| crystal | space group | theory | compression modulus [GPa] |
|---|---|---|---|
| cubic Cs$_2$LiScCl$_6$ (cesium lithium scandium chloride) | Fm$\bar{3}$m | r2SCAN+rVV10 | 28 |
| tetragonal intermetallic ZrAuGa$_2$ | P4/mmm | PBEsol | 130 |
| orthorhombic AlSbO$_4$ | Cmmm | r2SCAN | 226 |
| BiSc5Te4 | Immm | r2SCAN | 66 |
| rhombohedral CdSiF$_6$ | R$\bar{3}$ | r2SCAN | 27 |
| Al3O3N | R-3m | r2SCAN | 234 |
| rhombohedral Ra$_4$SrZr$_5$O$_{15}$ (radium strontium zirconium oxide) | R$\bar{3}$m | r2SCAN | 161 |
| orthorhombic Pb$_3$TiO$_5$ (lead titanium oxide) | Pmmn | r2SCAN | 41 |
| ScCrC2 | Pnma | PBEsol | 233 |
| orthorhombic HfTi$_3$N$_2$ (hafnium titanium nitride) | Amm2 | r2SCAN+rVV10 | 213 |
| rhombohedral Ba$_2$BiIrO$_6$ (barium bismuth iridium oxide) | R$\bar{3}$ | r2SCAN | 137 |
| orthorhombic intermetallic Ca$_2$Ga$_3$ | Cmcm | r2SCAN | 45 |